Calculated properties

r2SCAN+SOC gives NbCuAl [I4mm] a formation energy of -0.26 eV atom⁻¹.